DFT results

Task: estimate the r2SCAN+rVV10 result for a surface Rh atom (bonded to H and 9 Rh, and to C of the adsorbate; 0.1 Å above the adsorbate-free surface's top heavy atom) beside reacted CH2 (split into CH (on Rh) and H (on Rh)) on bare Rh(111) surface (areal coverage of 1.01 per square nanometer) (remark: other products may be lower).
Answer: Rh-H bond distance 1.84 Å, smallest bonded Rh–Rh distance 2.66 Å, Rh-Rh bond length (max) 2.77 Å and r(Rh_surf–C_ads) 1.97 Å